Computed values

1. O vacancy near the interface of the (001) face of monoclinic ZrO2 on amorphous SiO2, in monoclinic ZrO2, 1.5 Å from interface 1, at a 3-Zr coordinated site: HISS (remark: one site in one model; one charge is only metastable; the same calculation in HSE06 missed its lab check) E(-1/-2) − Ev, m-ZrO2 6.46 eV